Calculated properties

In experiments on unstrained CuInS2 (chalcopyrite, I-42d), the band gap is 1.5 eV (298 K). When CuAu-ordered CuInS$_2$ (P$\bar{4}$m2, tetragonal) (+1% strain applied along the [110] axis) is calculated with HSE06, the calculated smallest direct gap is 1.225 eV, the median energy of the optical transitions is 6.443 eV, the energy relative to the unstrained cell is 0.260 meV/atom and the uniaxial stress, positive in tension is 0.450 GPa.
When CeNiCd (P-62m) is calculated with PBEsol, the density of states within about 0.2 eV of the Fermi level is 1.744 states/eV per atom.
When MnPd$_{10}$ (C2/m, monoclinic) is calculated with PET-OMat-S (machine-learned potential), the volume is 15.2 Å³/atom.
As measured, unstrained CdO (rock-salt, Fm-3m) has a band gap of 0.8 eV (298 K, indirect). We ran LDA on CdO (Fm-3m) (-4.5% uniaxial strain along [001], other dimensions held) and found that its calculated band gap is 0.00 eV.
When YScAlIn3Te6 (C2) (C2 order with 47% unlike pairs) is calculated with PBEsol, the formation energy is -0.63 eV/atom.
When Ga$_7$N$_4$P$_2$Sb (R3m, rhombohedral) is calculated with HSE06, the volume is 16.1 Å³/atom.
We ran r2SCAN on Ag$_2$AuCdSc$_4$ (R$\bar{3}$m, rhombohedral) and found that its elastic constant C33 is 165.3 GPa, its elastic constant C44 is 30.72 GPa, its Poisson's ratio (Hill average) is 0.323, its longitudinal speed of sound in a polycrystal is 4.383 km/s, its transverse speed of sound in a polycrystal is 2.243 km/s and its elastic Debye temperature is 274.6 K.
We ran AM05 on Sc2CuIn3 (P3m1) and found that its density of states within about 0.2 eV of the Fermi level is 0.306 states/eV per atom.
When AgAlO$_8$Se$_2$ (C2/m, monoclinic) is calculated with PBEsol, the volume is 13.1 Å³/atom.
When CHgMn$_2$ (R$\bar{3}$m, rhombohedral) is calculated with PBEsol+SOC, the density of states within about 0.2 eV of the Fermi level is 0.535 states/eV per atom, the largest spin moment on one atom is 2.414 μB and the largest orbital moment on one atom, in size is 0.020 μB.
When CdCoF$_5$ (Immm, orthorhombic) ([010], [001] shear strain component = +3.6%) is calculated with PBEsol (remark: doubtful: two programs disagree under PBEsol), the spin polarisation near the Fermi level is -86.45 %.
When F$_4$La$_2$S$_2$Sr (I4/mmm, tetragonal) is calculated with SevenNet-0+D3(BJ) (machine-learned potential) (remark: without LO-TO splitting), the highest zone-center phonon is 347 cm-1.
When CoMoRu$_3$Ti$_3$ (P4mm, tetragonal) is calculated with PBEsol, the bulk modulus is 232 GPa.
We ran HISS on Br$_4$Mo (C2/m, monoclinic) (+1.6% strain applied along the [001] axis) and found that its magnetic moment is 0.20 μB/atom.
We ran MACE-MPA-0+D3(BJ) (machine-learned potential) on Hf3SSe5 (P31m) and found that its bulk modulus is 36 GPa.
We ran PET-OMat-S (machine-learned potential) on Ga$_2$SSn$_4$ (C2/m, monoclinic) and found that its shear modulus (Hill average) is 10.52 GPa, its Young's modulus (Hill average) is 28.93 GPa, its Poisson's ratio (Hill average) is 0.375, its longitudinal speed of sound in a polycrystal is 2.908 km/s, its transverse speed of sound in a polycrystal is 1.301 km/s and its elastic Debye temperature is 150.1 K.
When NbNi$_2$Sn$_2$Y (R3m, rhombohedral) is calculated with MACE-MPA-0 (machine-learned potential), the volume is 19.8 Å³/atom.
We ran PBEsol on B2 W$_{0.5}$Mo$_{0.5}$ (Pm$\bar{3}$m, cubic) ((001) biaxial strain, ε = -1%) and found that its calculated band gap is 0.00 eV.
When At$_2$Zn (I$\bar{4}$2d, tetragonal) is calculated with LDA (remark: doubtful: it relaxed to a cell whose proportions differ from the given one's by over 8%), the bulk modulus is 15 GPa.
We ran r2SCAN on CoCuS$_2$Y$_4$ (Amm2, orthorhombic) ((001) biaxial strain, ε = -3%) and found that its volume is 20.3 Å³/atom.
We ran HSE06+D3(BJ) on C6H2F2N2O (P212121) (remark: doubtful: it includes the strain energy of another functional's geometry) and found that its formation energy is -0.15 eV/atom.
We ran HSE06+D3(BJ) on ordered Zr$_{0.5}$Ti$_{0.5}$S$_2$ (C2/m, monoclinic) and found that its calculated smallest direct gap is 1.121 eV.
We ran SOGGA on CoPt$_{12}$Rh$_3$ (P4/mmm, tetragonal) and found that its density of states within about 0.4 eV of the Fermi level is 1.504 states/eV per atom, its spin polarisation near the Fermi level is -8.57 % and its largest spin moment on one atom is 2.013 μB.
We ran PET-OMat-S+D3(BJ) (machine-learned potential) on O$_3$S (P2$_1$/c, monoclinic) ([001], [010] shear strain component = +6.75%) and found that its energy relative to the unstrained cell is 1.392 meV/atom and its shear stress is 0.397 GPa.